[r2SCAN] Hf2ZrC3 (P-3m1): formation energy = -1.05 eV atom⁻¹
[RPBE] Pd5Te (C2/m): H adsorption energy (RPBE) = -0.39 eV, RPBE E_ad(OOH) = 4.037 eV, E_ads(H) − E_ads(OOH) (RPBE) = -4.43 eV
[r2SCAN+rVV10] BiGaTe2 (R-3m): cell volume per atom = 30.3 Å^3/atom
[HSE06] hexagonal yttrium indium oxide (P6₃cm): HSE06 conduction-band complexity factor = 1, effective mass m* of electrons along the axis of smallest mass from the HSE06 hybrid functional = 0.40 mₑ, m_e* (HSE06, heaviest direction) = 0.42 mₑ, smallest HSE06-calculated vertical energy difference between the electron band and the next band near the CB edge = 0.90 eV, assured electron complexity factor (HSE06) = 1, assured electron density-of-states effective mass (HSE06) = 0.40 mₑ
[HSEsol] Zn15Be16SnTe32 (I-4m2): calculated band gap including spin-orbit coupling = 1.40 eV, density = 5.48 g/cm^3, energy above the lowest-energy combination of other phases = 51 meV/atom
[r2SCAN] Ca₇Zn₂₄PdO₃₂(001) (P1): E_surf = 0.75 J/m^2
[r2SCAN] Ba₂₄NiSn₇O₄₀ (I-4): formation energy = -2.51 eV atom⁻¹
[r2SCAN] Al₂₃B₅₀ (P-1): G-modulus = 125 GPa, Young's modulus E = 308 GPa
[r2SCAN+rVV10] La₂ZnO₄ (Pnma): formation energy = -3.09 eV atom⁻¹
[r2SCAN] HfZrTi2As2 (I4mm), (001) surface: E_surf = 1.98 J/m^2
[r2SCAN+rVV10] In₂SbHSe₂ (P2₁/m), spin-restricted: formation energy = -0.34 eV atom⁻¹
[HSE06] CuV₂O₆ (copper metavanadate) (P-1): calculated band-gap energy = 3.32 eV
[r2SCAN] Ga₁₁O₁₅N(001) (P1): E_surf = 1.26 J/m^2
[r2SCAN] ErRhGe (Pnma): G-modulus = 62 GPa, Young's modulus E = 162 GPa
[r2SCAN] Zn₃WN₄(010) (Pmn2₁): IP = 5.57 eV
[r2SCAN] Ta₆Al₇ (R-3m): net magnetization = 0.00 μB per atom
[HSE06] AgCd₂AlS₄ (I-42m): calculated band-gap energy = 2.46 eV
[r2SCAN] LuGa(BO3)2 (R-3), (10-14) surface: IP = 7.01 eV
[revTPSS] SrLaGa₄ (P6/mmm): formation energy = -0.64 eV atom⁻¹
[r2SCAN] Ba₂MnGe₂O₇ (P-42₁m): formation energy = -2.42 eV atom⁻¹
[r2SCAN] MgRh₆SiAs₃(20-21) (P-6m2): E_surf = 1.41 J/m^2
[r2SCAN+rVV10] Zn₂SnGeAs₄ (I-4): elongation of the equilibrium crystal habit = 1.041, equilibrium crystal shape (ECS) flatness = 1, percentage of total facet area from the dominant form in the equilibrium morphology = 30 %, area-averaged γ of the equilibrium crystal shape (ECS) = 0.86 J/m^2, formation energy of a 5-nanometer particle = -0.069 eV atom⁻¹, particle sphericity from the Wulff construction = 0.97
[r2SCANh] Sr₇Mg₁₆CrP₁₆ (C2/m): density = 2.83 g/cm^3, energy above the lowest-energy combination of other phases = 41 meV/atom
[r2SCAN] HfZrC (C2/m): formation energy = -0.73 eV atom⁻¹
[r2SCAN] MgHf5N6 (C2/m), (131) surface (remark: on (131), next to Hf): energy barrier for H₂ dissociation from the molecularly adsorbed state (r²SCAN) = 0.47 eV, dissociative adsorption barrier of gas-phase H₂ (r2SCAN) = 0.344 eV, r2SCAN dissociative adsorption energy of H₂ (adjacent fragments) = -0.94 eV, transition-state energy E_TS for dissociative adsorption of H₂ (r²SCAN) = 0.34 eV
[r2SCAN+rVV10] SbB3O6 (C2): density = 3.89 g/cm^3, energy above the lowest-energy combination of other phases = -23 meV/atom, E_coh per atom = 6.20 eV atom⁻¹
[r2SCAN] AlB₂ (aluminum diboride) (P6/mmm), (0001) facet (remark: on (0001), with the saddle 0.07 eV below the gas): dissociative adsorption barrier of gas-phase H₂O (r2SCAN) = 0.00 eV
[r2SCAN+rVV10] MnNb₂Te₆ (C2/m): formation energy = -0.48 eV atom⁻¹
[r2SCAN] Zr₄Rh₇Ge₆ (Im-3m): net magnetization = 0.00 μB per atom
[HSE06] AlSb2Te2Br4 (P-1): calculated band-gap energy = 1.20 eV
[PBEsol] CaYCu₄Si₄ (P4/mmm): bulk modulus B_0 = 116 GPa
[PBEsol] Hf₃BN₂ (Cmcm): net magnetization = 0.00 μB per atom